DFT results

According to RPBE at r2SCAN's lattice, C on O's site next to Hf on Si's site in alpha-quartz SiO2 [P3221] (charge +1, C1 symmetry, local vibrational mode: the only one, mainly a stretch of O-C) (remark: its lab check passed, but had no case like this) has a wave number within the harmonic approximation of 1284 cm-1.
At the r2SCAN+rVV10 level, a surface Zr atom (bonded to 6 O, and to F of the adsorbate; 1.3 Å below the adsorbate-free surface's top heavy atom; one of 2 alike) beside reacted SiF4 (split into F3Si (on O and Zr) and F (on Zr)) on clean ($\bar{1}$11)-oriented monoclinic ZrO$_{2}$ surface (coverage 0.75 per nm²) (remark: other products may be lower) shows a d$_{min}$(Zr–O) of 2.04 Å, a longest Zr–O bond of 2.26 Å and a surface–adsorbate Zr–F bond length of 2.08 Å.
According to harmonic transition-state theory on rev-vdW-DF2, the reaction Ru(cod)(CO)3* + O* → Ru(cyclo[CCH2CH2CHCHCH2CH2CH])(CO)3* + OH* on Ru(0001) (cod: 1,5-cyclooctadiene) (remark: this method missed its lab check on barriers; a ligand is bound by another atom than usual; only an estimate, as no saddle converged) has a log10 of the forward rate coefficient in s⁻¹ per surface site at 200 °C, for unit coverages of the reactants of -5.5, a log10 of the forward rate coefficient in s⁻¹ per surface site at 300 °C, for unit coverages of the reactants of -2.0, a log10 of the forward rate coefficient in s⁻¹ per surface site at 400 °C, for unit coverages of the reactants of 0.5 and a log10 of the backward rate constant in site⁻¹ s⁻¹ at 300 °C and unit coverages of -1.8.
According to PBE0-D3(BJ)//ωB97X-D3(BJ), the electron-impact fragmentation of MoO$_{2}$S gas into the cation MoO$_{2}$⁺ and the atomic anion S⁻ (remark: not checked against measurements) has a thermochemical reaction threshold ΔE(0 K) of 10.76 eV.
At the r2SCAN on r2SCAN+rVV10 geometries level, a C atom (bonded to 3 H and Si; one of 3 alike) of intact adsorbed SiHMe3 on pristine (0001) facet of α-phase Al$_{2}$O$_{3}$ (coverage 0.73 per nm²) (remark: at best metastable, as a reacted form is lower) shows an atoms-in-molecules (AIM) charge on C in the ground state of -0.82 e, a Bader atomic charge q(C) in the core-hole final state, hole charge counted of -1.45 e, an extra electrons in the adsorbate's Bader volumes with the core hole relative to the ground state (overestimate of charge transfer) of 0.07 and a spread of initial-state C 1s binding-energy shifts over like sites (maximum minus minimum) of 0.31 eV.
According to rev-vdW-DF2//r2SCAN+rVV10, the reaction Hf(MeCp)2Me(OMe) → C14H19HfO* + H* (by C-H scission, with the H going to the surface's N; Hf(MeCp)2Me(OMe) = methoxo(methyl)bis(methylcyclopentadienyl)hafnium) on bare (100) face of TiN (1.16 nm² cell) (remark: r2SCAN+rVV10 missed its lab check on barriers) has an E$_{TS}$ − E$_{IS}$, with the adsorbed state as initial state (IS) of 1.05 eV and a saddle-point energy relative to the isolated reactants of 0.00 eV.
At the HSE06+D3(BJ) level, an O dangling bond with a single Hf back neighbor near the interface of an amorphous HfO$_{2}$ film on monolayer WSe$_{2}$ (1.3 Å into the amorphous HfO2 from interface 1) (remark: one site in one model; this method missed its lab check) shows a 17O isotropic hyperfine interaction at the main spin-bearing atom, charge state 0 of -32.6 MHz.
According to r²SCAN, an interstitial O$_{2}$ molecule in 5:1:3 amorphous In-Ga-Zn oxide (ratio In:Ga:Zn) (charge 0, as a triplet O2 molecule, with O bonded to no metal, and O bonded to no metal) (remark: a learned potential made the glass) has a distance between the two bonded oxygen atoms of 1.213 Å, a highest defect-mode frequency in the harmonic, fixed-host approximation of 1524 cm-1 and an avg. Bader charge per atom of that O of -0.07 e.
At the ωB97M-V//ωB97X-D3(BJ) level, gaseous CBrI2⁻ (anion of: bromodiiodomethyl radical) shows a 2S+1 (ground state) of 1.
According to HSE06, As on O's site in monoclinic HfO2 [P21/c] (charge 0, spin 1/2, on the O site with 3 Hf at a mean 2.08 Å, about C1 symmetry, nucleus: O with 4 Hf at 2.13 to 2.33 Å, 2.98 Å from the atom with the most spin) (remark: this charge is never the stable one) has an isotropic part of the ¹⁷O hyperfine tensor of -15.9 MHz, an anisotropic ¹⁷O hyperfine coupling constant b (A∥ = a + 2b) of -3.45 MHz, an eQV_zz/h at the ¹⁷O nucleus of -1.06 MHz, a η$_{Q}$ of 0.33, a local spin population from Voronoi analysis of 0.028 electrons and a s-orbital spin population in the atom's PAW sphere of 0.002 electrons.
At the r2SCAN+rVV10 level, a zero-bias junction of w-Ga$_{0.67}$Sc$_{0.33}$N(0001) with Ti-terminated TiN(111) on both sides (8 cation planes thick, ordered alloy with zigzag chains of the rarer cation, rock-salt TiN strained to fit the film, single domain) (remark: not checked against measurements; an interface reacted) shows an out-of-plane electric field in the film (negative when opposite to the polarization) of -4.1 MV/cm.
At the rev-vdW-DF2 level, the reaction cyclo[CH(SiCl2)CHCHCHCH]* → cyclo[CH(SiCl)CHCHCHCH]* + Cl* on Si-terminated Mo3Si(110) shows a stretched Cl-Si bond length in the TS geometry (bond breaking) of 3.81 Å, a modulus of the imaginary harmonic frequency of the transition structure on a rigid slab of 31 cm-1, a transition-state net Bader charge of the adsorbate of -1.91 e and a zero-point energy correction to the forward activation energy of -0.02 eV.
At the rev-vdW-DF2 with HSE06 band edges level, an interstitial H atom in rhombohedral bismuth(III) telluride (with the pure elements as reservoirs) (remark: a lower state may be missing; not checked against measurements) shows a ΔH$_{f}$ (E$_{F}$ = E$_{VBM}$ + E$_{g}$/2) of 0.90 eV and a lowest-formation-energy charge state at midgap of 1 e.
At the r2SCAN+rVV10 on rescaled rev-vdW-DF2 geometries level, C penetration into Ta(110) (1.6 C atoms/nm², from its most stable site on the surface to that up to 2.15 Å deep) shows an overall electronic energy barrier (w/o ZPVE) of 1.38 eV.
At the HSE06 level, an O vacancy in amorphous In-Ga oxide (In:Ga = 1:2) (180-atom sample no. 8, Fermi level at the conduction band minimum, against ½O2) (remark: a learned potential made the glass; not checked against measurements; corrected for the glass's own relaxation) shows a defect formation energy at the lowest-energy site, q = +2 of 2.06 eV.
According to LAK on r2SCAN geometries, an O atom (bonded to 4 In; 2.82 Å from the defect) at interstitial H (charge +1; as a hydroxyl; nearest metals In at 2.5 Å, In at 2.6 Å, In at 2.8 Å, In at 2.9 Å and In at 2.9 Å) in amorphous mixed oxide of indium, gallium and zinc in the atomic proportions 10:1:1 (remark: such values missed their lab check; a learned potential made the glass; the structure isn't a minimum in HSE06; includes a lasting rearrangement of the glass) has an oxygen-17 quadrupolar coupling C_Q of -2.48 MHz.
At the ωB97X-D3(BJ) level, the gas-phase protolysis Al(N(CH3)2)3 + HCOOH → Al(N(CH3)2)2(HCOO) + HN(CH3)2 shows a R_Al–N (reacting bond in reactant 1) of 1.78 Å, a MBO of the reacting Al–N bond in reactant 1 of 1.11, an Al Hirshfeld charge (first reactant) of 0.58 e, an internuclear distance of the reacting H–O bond in the second reactant of 0.97 Å and a H-O Mayer BO (reacting bond, reactant 2) of 0.95.
At the dielectric-dependent range-separated hybrid r2SCAN level, Mo-site In in free-standing 2H-MoSe$_{2}$ single layer (remark: such values missed their lab check) shows a transition level ε(+1/0) measured from the VBM of 0.29 eV, a donor ionization energy (+1/0) of 2.15 eV, an ε(+1/0) vs. vacuum of -5.70 eV, an acceptor ionization energy (0/−1) of 1.47 eV, a transition level ε(0/−1) measured down from the CBM of 0.97 eV and an ε(0/-1) vs. vacuum of -4.52 eV.
At the rev-vdW-DF2 on r2SCAN+rVV10 geometries level, one Cl2 molecule in organosilicate glass (SiCOH) with two methyl groups to three Si (modelled as Si27C18O45H54) (at one cell's bottleneck, centred 1.57 Å from the nearest atom of the undisturbed glass, closest contact Cl to H 2.40 Å) (remark: not checked against measurements; the glass is a bond-switching model; for the intact gas, which may also react with the glass) shows a permeation energy barrier ΔE$_{perm}$ (top of the easiest pathway through the glass, with the free gas as zero) of 0.34 eV and a diffusion barrier (highest point on the lowest-barrier path through the glass, relative to the lowest-energy site) of 0.75 eV.
According to rev-vdW-DF2, a 3-atom Mo cluster on monolayer h-BN (unreacted with the surface) (remark: the same calculation in r2SCAN+rVV10 missed its lab check) has an energy of the heaped or upright form less the flat-lying form of 0.34 eV.
According to rev-vdW-DF2, O in place of one Mo atom 2.4 Å below the Si-terminated hexagonal MoSi2(10-11) surface (O relaxes off the site) (remark: metastable, as the impurity lies over 1 eV lower away from the site) has a height of O relative to the top atomic plane of the clean surface of -1.50 Å, a distance of O from the ideal lattice position of 1.40 Å, an O–Si NN distance of 1.79 Å, a net Bader charge of O of -1.68 e and a max. host atom displacement of 0.29 Å.
According to r²SCAN, a vacant Al site in Pd$_{2}$Al$_{3}$ [P$\bar{3}$m1] (remark: this method missed its lab check on diffusion in compounds) has an effective defect formation energy in the stoichiometric compound at 300 °C of 1.98 eV.
At the dielectric-dependent range-separated hybrid r2SCAN level, a vacancy of S in free-standing monolayer MoS2 (2H) under 2% biaxial tension (remark: such values missed their lab check) shows an acceptor ionization energy (0/−1) of 1.72 eV, a transition level ε(0/−1) measured down from the CBM of 0.52 eV and an ε(0/-1) vs. vacuum of -4.79 eV.
According to ωB97M-V//ωB97X-D3(BJ), the gas-phase dissociation ZnEt(OSiMe3) → Zn(OSiMe3) + C2H5 (remark: not checked against measurements) has a bond dissociation energy D_0 of 3.02 eV.
At the HSE06 on r2SCAN geometries level, an O atom (bonded to 2 In and 1 Ga; 3.15 Å from the defect) at an O vacancy (charge 0; the missing O was bonded to 2 In and 1 Zn; nearest metals In at 1.8 Å, In at 1.9 Å, Zn at 2.0 Å, Ga at 3.0 Å and Zn at 3.4 Å) in amorphous InGaZnO4 (cooled at 3 K/ps) (remark: such values missed their lab check; a learned potential made the glass) shows an oxygen-17 quadrupolar coupling C_Q of 5.32 MHz.
According to r2SCAN+rVV10, Cl2 adsorbed on Si(100)-(2×1), with one H on each dimer atom (coverage 0.85 per nm², intact) (remark: not checked against measurements; at best metastable, as a reacted form is lower in r2SCAN+rVV10) has an E$_{ads}$ (negative for stable adsorption) of -0.26 eV.
At the r²SCAN level, a Zn atom (bonded to 4 O; to 5 O without the defect; 2.35 Å from the defect) at an O vacancy holding one H (charge -1; as H on metal; the missing O was bonded to 1 In, 1 Ga and 1 Zn; nearest metals Ga at 2.0 Å, In at 2.1 Å, Zn at 2.4 Å, In at 3.2 Å and Zn at 3.5 Å) in amorphous In-Ga-Zn oxide (In:Ga:Zn = 1:1:4) (remark: not checked against measurements; a learned potential made the glass; it may ionize in a larger cell; metals trap two of the electrons, and in HSE06 such forms are almost never as stable as charge +1; without the cell's charged background, about 0.2 eV higher per unit of positive charge; with the core hole its sign may differ) shows an initial-state Zn 1s core-level shift (CLS) from the mean Zn binding energy in the defect-free film of 0.34 eV and an initial-state ΔBE(Zn 1s) vs. the same atom without the defect of 0.45 eV.
At the rev-vdW-DF2 on r2SCAN+rVV10 geometries level, the reaction P=O + HF → P(F)-OH of one molecule with one P=O bond in borophosphosilicate glass (BPSG) with 3 B and 2 P atoms per 14 Si atoms (Si$_{28}$B$_{6}$P$_{4}$O$_{75}$ cell) (at one 1.45 Å bond picked for a low transition state, with the attacked P bonded to 4 O, and the double bond's O to 1 P) (remark: the same calculation in r2SCAN+rVV10 missed its lab check on reaction energies; the glass is a bond-switching model) shows a reaction energy ΔE referenced to the isolated molecule and the bare glass, negative if favorable of 0.05 eV.
According to B2GP-PLYP-D3(BJ)//ωB97X-D3(BJ), gaseous TaCl2Br2⁻ (triplet, anion of: dibromodichlorotantalum) (remark: the singlet is spin-contaminated, so the true gap is probably about twice this) has an E(singlet) − E(triplet) of 0.27 eV.
At the r2SCAN+rVV10 with PBEsol's Born charges and ε∞ level, rutile TiO2 with 1 Sc for Ti and 1 interstitial H in 16 formula units (lowest arrangement found, stress-free, space group P1, the ideal rutile cell's axes a ≤ b, single domain at 0 K and fixed strain) (remark: this method missed its lab check; the rutile cell can't hold a distortion that may lower it; functionals disagree on how polar it is; the cell is polar, so this may be a frozen ferroelectric's response; undoped rutile TiO2 comes out much too soft) shows a large-signal permittivity along c over ±1 MV/cm of 240, a field-induced polarisation along c at 1 MV/cm, stiffer sense of 16.99 μC cm⁻², a W$_{st}$ at 1 MV/cm (along c, stiffer sense) of 7.48 J/cm³, a ΔP$_{c}$ at 1 MV/cm (E ∥ c, softer sense) of 25.40 μC cm⁻² and a volumetric energy density stored on charging to 1 MV/cm along c with the softer bias polarity of 10.39 J/cm³.
According to HSE06, a vacancy–H defect pair ($\mathrm{Va_{Sn}}$–$\mathrm{H_{i}}$) in rutile stannic oxide (charge -2, spin 1/2, about C1 symmetry, nucleus: Sn with 6 O at 2.06 to 2.08 Å, 3.58 Å from the atom with the most spin) has a local spin population from Voronoi analysis of -0.001 electrons and a l = 1 component of the spin population in the atom's PAW sphere of -0.001 electrons.
At the r²SCAN level, an O atom (neighbours In at 2.10 Å (which has 5 O), In at 2.15 Å (5 O), In at 2.18 Å (4 O); 2.34 Å from the defect) at an O vacancy holding one H (charge -1; as H on metal; the missing O was bonded to 2 In, 1 Ga and 1 Zn; nearest metals Zn at 1.8 Å, In at 1.8 Å, Zn at 2.5 Å, In at 2.7 Å and In at 3.5 Å) in amorphous mixed oxide of indium, gallium and zinc in the atomic proportions 4:1:1 (remark: such values missed their lab check; a learned potential made the glass; it may ionize in a larger cell; metals trap two of the electrons, and in HSE06 such forms are almost never as stable as charge +1) shows an oxygen-17 quadrupolar coupling C_Q of 5.78 MHz and an asymmetry parameter η of the electric field gradient tensor of 0.18.